Simulation summary

Sr2Au2Sb (space group Immm), (010) surface, 9.9 Å film / r2SCAN meta-GGA / work function φ: 3.59 eV